Simulation summary

Crystal & Space group & Method & Voigt–Reuss–Hill shear modulus [GPa] & Isotropic Young's modulus in the Voigt–Reuss–Hill (VRH) scheme [GPa] & Isotropic Poisson ratio (VRH) & Longitudinal wave speed c_L in a polycrystal [km/s] & Transverse elastic wave velocity in the polycrystal [km/s] & Elastic-constant Debye temperature T_D [K] \\
\hline
Zn3Sb2O8 & C2/c & MACE-MPA-0 (machine-learned potential) & 19.58 & 49.43 & 0.262 & 3.597 & 2.042 & 271.4 \\